DFT results

Crystal & Space group & Case & Method & Remark & Defect formation energy [eV] \\
\hline
GaSb & - & point defect $\mathrm{Sb_{i}}^{0}$, Sb-rich case, periodic cell with 32 atoms & PBE & doubtful & 2.9 \\
Cs$_{2}$PdCl$_{4}$ & #123 & point defect $\mathrm{V_{Cs}}^{0}$, supercell size: 28 atoms, reference: pure elements & MACE-MPA-0 (machine-learned potential) & - & 3.8 \\
RhNiAs & #129 & point defect $\mathrm{As_{Rh}}^{0}$, supercell size: 24 atoms, reference: pure elements & LDA & doubtful: it includes the strain energy of another functional's geometry & 2.7 \\
ordered W$_{0.25}$Mo$_{0.75}$STe & #6 & point defect $\mathrm{V_{Mo}}^{0}$ (site 2 of 3), supercell size: 24 atoms, reference: pure elements & LDA & doubtful: it includes the strain energy of another functional's geometry & 3.7 \\
ordered Hf$_{0.5}$Ti$_{0.5}$SnS$_{4}$ & #156 & point defect $\mathrm{V_{S}}^{0}$ (site 4 of 8), supercell size: 36 atoms, reference: pure elements & LDA & doubtful: it includes the strain energy of another functional's geometry & 1.7 \\
ZrSnS$_{2}$Se$_{2}$ & - & point defect $\mathrm{S_{Se}}^{0}$ in a sheet, supercell size: 36 atoms, reference: pure elements & PET-OMat-S (machine-learned potential) & - & -0.1 \\
In$_{2}$GaPAs$_{2}$ & #115 & point defect $\mathrm{Ga_{In}}^{0}$ (next to 2 As and 2 P), supercell size: 24 atoms, reference: pure elements & LDA & doubtful: it includes the strain energy of another functional's geometry & -0.2 \\
hexagonal ReB2 & P63/mmc & neutral O interstitial, 54-atom cell, Re-rich & PBEsol & - & 2.9 \\
TiO$_{2}$ & #227 & point defect $\mathrm{V_{Ti}}^{0}$, O-rich case, periodic cell with 24 atoms & MACE-MPA-0 (machine-learned potential) & - & 6.7 \\
Ta3Ag & Pm-3n & neutral Ag vacancy, 32-atom cell, Ag-rich & PBEsol & - & 2.5 \\
Pb5CdS5Te & P1 & neutral Pb vacancy (site 5 of 5), 24-atom cell, from the pure elements & MACE-MPA-0 (machine-learned potential) & - & 1.6 \\
TiNbC & #156 & point defect $\mathrm{V_{C}}^{0}$, supercell size: 27 atoms, reference: pure elements & PBEsol & - & 2.4 \\
TiSSe & #156 & point defect $\mathrm{Se_{i}}^{0}$, supercell size: 27 atoms, reference: pure elements & PET-OMat-S (machine-learned potential) & doubtful: it includes the strain energy of another functional's geometry & 2.8 \\
GeBi$_{2}$Se$_{2}$Te$_{2}$ & #160 & point defect $\mathrm{V_{Bi}}^{0}$ (site 1 of 2), supercell size: 28 atoms, reference: pure elements & rev-vdW-DF2 & - & 2.1 \\
delafossite CuRhO2 & R-3m & neutral Cu-on-Rh antisite, 28-atom cell, from the pure elements & PBE & - & 0.3 \\
CaCu5-type LaNi$_{5}$ & #191 & point defect $\mathrm{V_{La}}^{0}$, La-rich case, periodic cell with 36 atoms & r2SCAN & doubtful & 4.4 \\